First-principles data

(0 0 1)-oriented monoclinic Ag₂CO₃ surface, 14.8 Å thin film by GGA-PBEsol → γ_surf 0.40 J/m2
(112̄0)-oriented SiTiN₂ surface (R3̄m), 8.3 Å thin film by DFT-LDA (remark: doubtful: it includes the strain energy of another functional's geometry) → γ_surf 2.79 J/m2
(0 0 1)-oriented Au₂AgSn surface (Cmcm), 7.4 Å thin film by r²SCAN+D3(BJ) (remark: doubtful: it includes the strain energy of another functional's geometry) → γ_surf 0.90 J/m2
(112̄0)-oriented Ga₂CO surface (P3m1), 5.0 Å thin film by PBE+D3 (remark: doubtful: it includes the strain energy of another functional's geometry) → γ_surf 1.60 J/m2
karrooite (MgTi2O5) (Cmcm), (001) surface, 5.1 Å film by MACE-MPA-0 (machine-learned potential) → γ_surf 1.17 J/m2
(1 0 0)-oriented Sc₂AlN₃ surface (C2/m), 13.8 Å thin film by GGA-PBEsol → γ_surf 3.07 J/m2
(1 0 0)-oriented TaMo surface (Cmmm), 11.3 Å thin film by RPBE (remark: doubtful: it includes the strain energy of another functional's geometry) → γ_surf 3.04 J/m2
(0 1 0)-oriented CdZn₂Se₃ surface (Imm2), 12.5 Å thin film by PBEsol+D3(BJ) → γ_surf 0.74 J/m2
wurtzite InP (P63mc), (10-10) surface, 14.5 Å film by PET-MAD-S 1.6 (machine-learned potential) → γ_surf 0.64 J/m2; vs measured: InP (F-43m): surface energy = 0.86 J/m² (single crystal, (110) face, indentation bend fracture)
AgCu4Al5 (Cm), (010) surface, 8.2 Å film by PET-OMat-S (machine-learned potential) → γ_surf 1.11 J/m2
(1 0 0)-oriented BCT-ZnO surface, 11.2 Å thin film by PET-OMAD-S (machine-learned potential) → γ_surf 0.66 J/m2
LaZnSbO (P4/nmm), (100) surface, 4.2 Å film by PET-MAD-S 1.6 (machine-learned potential) → γ_surf 0.68 J/m2
(1 1 0)-oriented vacancy-ordered double perovskite Cs₂PtBr₆ surface (Fm3̄m), 11.3 Å thin film by GGA-PBEsol → γ_surf 0.11 J/m2
(0 0 1)-oriented Au₄Cu surface (C2/m), 5.8 Å thin film by GGA-PBE → γ_surf 0.72 J/m2; vs measured: Cu0.2Au0.8 (alloy): mean surface energy = 1.14 J/m² (1123 K)
(0 1 0)-oriented Ti₂CoCu surface (P2₁/m), 6.0 Å thin film by GGA-PBEsol (remark: doubtful: it includes the strain energy of another functional's geometry) → γ_surf 2.14 J/m2
(112̄0)-oriented LiSbTe₂ surface (R3̄m), 6.4 Å thin film by PBE+D3(BJ) (remark: doubtful: it includes the strain energy of another functional's geometry) → γ_surf 0.77 J/m2
(1 0 0)-oriented TaMnGe₄ surface (C2/m), 16.3 Å thin film by GGA-PBEsol (remark: doubtful: it includes the strain energy of another functional's geometry) → γ_surf 1.14 J/m2
(112̄0)-oriented TaMoCN surface (P6̄m2), 5.4 Å thin film by GGA-PBE (remark: doubtful: it includes the strain energy of another functional's geometry) → γ_surf 1.03 J/m2
MnP-type ZrTe (Pnma), (001) surface, 3.5 Å film by PET-OMAD-S (machine-learned potential) → γ_surf 1.11 J/m2
arsenopyrite (FeAsS), (0 1 0)-oriented surface, 14.0 Å thin film by GGA-PBE (remark: doubtful: it includes the strain energy of another functional's geometry) → γ_surf 1.19 J/m2
(112̄0)-oriented GeSnPCl surface (R3m), 3.9 Å thin film by GGA-PBEsol → γ_surf 0.29 J/m2
(112̄0)-oriented TiTaC₂ surface (R3̄m), 4.6 Å thin film by GGA-PBEsol → γ_surf 3.99 J/m2
(1 1 0)-oriented chalcopyrite AgAlS₂ surface (I4̄2d), 8.0 Å thin film by PBEsol+D3(BJ) (remark: doubtful: it includes the strain energy of another functional's geometry) → γ_surf 0.79 J/m2
(1 0 0)-oriented PtNiGeSi surface (Pmn2₁), 5.2 Å thin film by RPBE (remark: doubtful: it includes the strain energy of another functional's geometry) → γ_surf 1.36 J/m2
(0001)-oriented Mn₃Sn surface (P6₃/mmc), 8.6 Å thin film by GGA-PBE → γ_surf 1.56 J/m2
(0 0 1)-oriented B1 MgS surface, 10.4 Å thin film by BLYP → γ_surf 0.31 J/m2
(0001)-oriented Si₃As₃N surface (P6₃/m), 3.8 Å thin film by r²SCAN → γ_surf 0.13 J/m2
(1 1 0)-oriented fcc Al surface, 12.8 Å thin film by GGA-PBE (remark: doubtful: it includes the strain energy of another functional's geometry) → γ_surf 0.98 J/m2; vs measured: Al (fcc, Fm-3m): mean surface energy = 1.1 J/m²
(1 0 0)-oriented Ga₃PAs₂ surface (Imm2), 7.9 Å thin film by PET-OMat-S (machine-learned potential) → γ_surf 0.60 J/m2
(112̄0)-oriented CuPt-type Ga₂AsSb surface, 4.2 Å thin film by GGA-PBEsol → γ_surf 0.48 J/m2
(0 1 0)-oriented Ti₂SO surface (Imm2), 6.1 Å thin film by GGA-PBEsol → γ_surf 1.64 J/m2
MoGaSi (P3212), (0001) surface, 8.8 Å film by RPBE (remark: doubtful: it includes the strain energy of another functional's geometry) → γ_surf 1.77 J/m2